Computed values

Calculations on Ga2AlIrO6 (space group P21/m) with HSE06 hybrid DFT yield a calculated lowest direct bandgap of 2.65 eV, a calculated band gap including spin-orbit coupling of 2.46 eV, a mass density of 7.15 g/cm^3 and an E_hull (compound itself excluded from the hull) of 66 meV per atom.
Calculations on hexagonal Zr5Sb4 (space group P6_3/mcm) with DFT (PBEsol) yield a mass density of 8.09 g/cm^3, an E_hull (compound itself excluded from the hull) of 40 meV per atom and a N(E_F) of 0.69 per eV per atom.
With DFT (PBEsol), we obtain for the (101) surface of tetragonal KNi2P4 (space group I4/mmm) (non-spin-polarized) a work function of 3.13 eV.
With r2SCAN meta-GGA, we obtain for a dilute solid solution of oxygen in cubic Sc3HfN4 (space group Pm-3m) a solution energy of O on the N site of -6.56 eV, a solution energy of O on the N site at saturation of -0.33 eV and a change in supercell volume on replacing one nitrogen atom with oxygen of -0.5 Å^3.